1. fluorine solute at the Σ11[11̄0](113) symmetrical tilt grain boundary in face-centered cubic iridium, 0.86 nm² per solute atom: PBEsol (remark: the same calculation in r2SCAN missed its lab check) minimum segregation energy over all sites, relative to a substitutional site in bulk Ir (negative if bound) -1.09 eV